First-principles data

With r²SCAN+U, we obtain for V3O5F3 in Cc, No. 9 an atomic volume of 11.2 Å³ per atom.
With r2SCAN meta-GGA, we obtain for copper platinum oxide (CuPt3O6) in Cmmm, No. 65 an atomic volume of 11.2 Å³ per atom.